Calculated properties

CuCdAlTe3 (Cm) by HSE06+D3 => volume per atom 28.5 Å³ per atom
ZnIr₂W (P4/mmm) by r2SCAN => volume per atom 14.3 Å³ per atom
GaGeS (P-3m1) by HSE06 => calculated band gap E_g 0.71 eV
scheelite samarium orthovanadate by a search for surface states (r²SCAN) (remark: 4f levels left out) => calculated band gap narrowing due to unoccupied surface states 0.04 eV, calculated extension of filled surface states into the gap from the valence band edge 0.04 eV, calculated total in-gap energy width of surface states 0.08 eV